Within r²SCAN+rVV10, Ba2RuCuN [No. 123] is found to have an occupation n_2p per N atom of 4.1 and a normalized first moment of the occupied N 2p projected density of states about EF of -3.95 eV.
Y3Pd5Cu2 [No. 127] was studied in r2SCAN, where its electric field gradient Vzz at Cu equals -4.65 ×10²¹ V/m², its copper electric field gradient (EFG) asymmetry parameter equals 0.13, its Cu NQCC (absolute value) equals 24.7 MHz and its highest NQR transition frequency for Cu equals 12.4 MHz.